{"compound": "rhombohedral AlGa", "space_group": "#166", "system": "(0001) in-plane biaxial strain of -1.5%", "method": "r²SCAN", "remark": "doubtful: the k-mesh, or the interpolation on it, may be too coarse", "lowest Γ-point phonon frequency excluding acoustic modes (imaginary reported as negative) [cm⁻¹]": 100.6}
{"compound": "rhombohedral Au₃CsRb₂Sb₂", "space_group": "#166", "method": "GGA-PBEsol", "lowest Γ-point phonon frequency excluding acoustic modes (imaginary reported as negative) [cm⁻¹]": 23.04, "strong optical absorption onset E_onset at 10 μm⁻¹ [eV]": 1.624, "R(589 nm) [%]": 43.67, "589 nm refractive index": 3.906, "k at 589 nm": 1.915, "193 nm refractive index": 1.236}
{"compound": "cubic AmO₂", "space_group": "#225", "system": "(001) plane strained biaxially by +2.25%, remaining dimensions unchanged", "method": "GGA-PBEsol", "lowest Γ-point phonon frequency excluding acoustic modes (imaginary reported as negative) [cm⁻¹]": 302.9}
{"compound": "Rb4IrS4", "space_group": "C2/m", "method": "HISS", "remark": "not the ground state", "lowest Γ-point phonon frequency excluding acoustic modes (imaginary reported as negative) [cm⁻¹]": 47.93}
{"compound": "monoclinic GeHf₂O₈Zn₂", "space_group": "#12", "method": "MACE-MPA-0+D3(BJ) (machine-learned potential)", "lowest Γ-point phonon frequency excluding acoustic modes (imaginary reported as negative) [cm⁻¹]": 67.84}
{"compound": "MoS₃SeW", "system": "sheet, -1% in-plane uniaxial strain perpendicular to the shortest lattice vector", "method": "HSE06", "lowest Γ-point phonon frequency excluding acoustic modes (imaginary reported as negative) [cm⁻¹]": 132.2}
{"compound": "monoclinic C₃H₆N₆O₅", "space_group": "#14", "system": "at 6 gigapascals", "method": "MACE-MPA-0+D3(BJ) (machine-learned potential)", "lowest Γ-point phonon frequency excluding acoustic modes (imaginary reported as negative) [cm⁻¹]": 44.01}
{"compound": "orthorhombic BrHf₂IN₂", "space_group": "#25", "method": "PET-OMAD-S+D3(BJ) (machine-learned potential)", "lowest Γ-point phonon frequency excluding acoustic modes (imaginary reported as negative) [cm⁻¹]": 43.00}